We ran transition-state theory on rev-vdW-DF2//r2SCAN+rVV10 on the reaction O-Hf(OiPr)3* → O-HfH(OiPr)2* + Me2C=O (β-hydride elimination; following O-H* + Hf(OiPr)4 → O-Hf(OiPr)3* + iPrOH; the grafted Hf is bonded to one O and one OH of the surface) on α-cristobalite SiO2(101) at a hydroxyl coverage of 4.9 nm⁻² (one OH per silanol Si) (periodic cell with a 1.63 nm² cross section) (remark: not checked against measurements; the products lie above the transition state) and found that its common logarithm of the barrier-crossing rate coefficient in s⁻¹ at 100 °C is -7.1, its common logarithm of the barrier-crossing rate coefficient in s⁻¹ at 200 °C is -2.8, its common logarithm of the barrier-crossing rate coefficient in s⁻¹ at 300 °C is 0.0 and its common logarithm of the barrier-crossing rate coefficient in s⁻¹ at 400 °C is 2.0.
When the etch step (*Ge)SiH(OH)2 → *GeH + Si(OH)2(g) (Si(OH)2 leaving) on Ge(111):H (1 H per top Ge) (periodic slab with a lateral area of 1.25 nm²) is calculated with transition-state theory on HSE06-D3(BJ)//r2SCAN+rVV10 (remark: r2SCAN+rVV10 missed its lab check on barriers; the group first parts from its back bond), the log₁₀[k(25 °C)/s⁻¹] for the barrier-crossing step is -25.2, the log₁₀[k(250 °C)/s⁻¹] for the barrier-crossing step is -8.8 and the log₁₀[k(600 °C)/s⁻¹] for the barrier-crossing step is 0.0.
We ran transition-state theory on HSE06-D3(BJ)//r2SCAN+rVV10 on the etch step (*N)2(*NH)Si(OH) + H2O(g) + H2O(g) → (*N)2Si(OH)2···*NH2 + H2O(g) (H2O adding across the Si-N back bond (to *NH), with a second H2O as the proton's relay) on β-Si3N4(0001) with a mixed termination of 6.0 OH nm⁻² and 6.0 NH nm⁻² (periodic slab with a lateral area of 1.50 nm²) (remark: r2SCAN+rVV10 missed its lab check on barriers; a higher saddle may lie on the way; the surface is metastable, as it has a lower form) and found that its log10 of the rate constant in s⁻¹ for reaction from the adsorbed state at 25 °C is -36.6, its log10 of the rate constant in s⁻¹ for reaction from the adsorbed state at 250 °C is -16.0 and its log10 of the rate constant in s⁻¹ for reaction from the adsorbed state at 600 °C is -5.0.